DFT results

monoclinic Pt4BiSb3Se4 (Cm, no. 8) by PET-MAD-S 1.6 (machine-learned potential) -> Voigt–Reuss–Hill shear modulus 23.80 GPa, VRH-averaged elastic modulus E 65.74 GPa, maximum zone-centre vibrational frequency of the computational cell 200.4 1/cm, ΔH_mix relative to PtSbSe (Pmn21) and PtBiSe (Pmn21) -0.297 meV/atom, Hill-averaged Poisson ratio 0.381, longitudinal sound velocity vl (polycrystalline) 3.516 km s⁻¹
monoclinic InPd2SbBi (C2/m, no. 12) by PET-OMat-S (machine-learned potential) -> Voigt–Reuss–Hill shear modulus 22.42 GPa, VRH-averaged elastic modulus E 61.64 GPa, maximum zone-centre vibrational frequency of the computational cell 172.5 1/cm, Hill-averaged Poisson ratio 0.375, longitudinal sound velocity vl (polycrystalline) 3.453 km s⁻¹, transverse acoustic velocity vT in polycrystalline form 1.545 km s⁻¹
orthorhombic Bi3InSe6 (Cmc21, no. 36) by PET-OMat-S+D3(BJ) (machine-learned potential) -> Voigt–Reuss–Hill shear modulus 15.94 GPa, VRH-averaged elastic modulus E 42.83 GPa, Hill-averaged Poisson ratio 0.343, longitudinal sound velocity vl (polycrystalline) 3.058 km s⁻¹, transverse acoustic velocity vT in polycrystalline form 1.494 km s⁻¹, Debye temperature from elastic constants 164.0 K
monoclinic CdHgMgO3 (Cc, no. 9) by MACE-MPA-0 (machine-learned potential) -> Voigt–Reuss–Hill shear modulus 24.63 GPa, VRH-averaged elastic modulus E 68.08 GPa, maximum zone-centre vibrational frequency of the computational cell 497.5 1/cm, ΔH_mix relative to Hg2MgO3 (Cmc21) and Cd2MgO3 (Cmc21) 1.728 meV/atom, Hill-averaged Poisson ratio 0.382, longitudinal sound velocity vl (polycrystalline) 4.354 km s⁻¹